Computed values

Task: estimate the PBE result for willemite-II trisilicon tetranitride (I-43d, cubic).
Answer: calculated direct band gap 4.236 eV
Experimentally, Si3N4 (c (cubic), Fd-3m) has a band gap of 4.8 eV.